Calculated properties

- KNaMn₂O₄ (P2₁, monoclinic): r2SCAN+U+rVV10 D_calc 4.04 g/cm^3, ΔE vs. competing phases 46 meV per atom
- Cs₂AgCrI₆ (Fm3̄m, cubic): r2SCAN+rVV10 D_calc 5.21 g/cm^3, ΔE vs. competing phases 27 meV per atom, cohesive energy (E_coh) 2.75 eV atom⁻¹
- Li₃Ru₂F₁₂ (Cmm2, orthorhombic): r2SCAN+rVV10 D_calc 3.91 g/cm^3, cohesive energy (E_coh) 4.16 eV atom⁻¹, N(EF) 0.541 per eV per atom
- cubic Laves phase ZrIr₂: DFT (PBE) D_calc 15.45 g/cm^3, ΔE vs. competing phases 95 meV per atom, cohesive energy (E_coh) 7.65 eV atom⁻¹, N(EF) 0.98 per eV per atom
- DyRh₂Be₂ (P3̄m1, trigonal): DFT (PBE) D_calc 8.06 g/cm^3, N(EF) 0.39 per eV per atom
- α-potassium hydrogen difluoride (I4/mcm, tetragonal): r2SCAN meta-GGA D_calc 2.45 g/cm^3, ΔE vs. competing phases -53 meV per atom, cohesive energy (E_coh) 3.66 eV atom⁻¹; vs observed: density = 2.37 g/cm³
- Ta₅Nb₅B₇C₃ (Amm2, orthorhombic): DFT (PBE) D_calc 10.68 g/cm^3, ΔE vs. competing phases 43 meV per atom, cohesive energy (E_coh) 7.86 eV atom⁻¹, N(EF) 0.35 per eV per atom
- SrAuSi (P-6m2): DFT (PBE) D_calc 6.95 g/cm^3, ΔE vs. competing phases -78 meV per atom, cohesive energy (E_coh) 3.72 eV atom⁻¹, N(EF) 0.55 per eV per atom
- lanthanum oxyiodide (P4/nmm, tetragonal): r2SCAN+rVV10 D_calc 5.94 g/cm^3, cohesive energy (E_coh) 5.95 eV atom⁻¹
- AgInI₄ (C2, monoclinic): DFT (PBE) D_calc 3.09 g/cm^3, ΔE vs. competing phases 7 meV per atom, cohesive energy (E_coh) 2.13 eV atom⁻¹
- BaSn (Pm-3m): DFT (PBE) D_calc 5.55 g/cm^3, ΔE vs. competing phases 180 meV per atom, cohesive energy (E_coh) 3.06 eV atom⁻¹, N(EF) 0.69 per eV per atom
- Sr₂PO₃F₃ (Cc, monoclinic): r2SCAN meta-GGA D_calc 4.12 g/cm^3, ΔE vs. competing phases 24 meV per atom, cohesive energy (E_coh) 5.48 eV atom⁻¹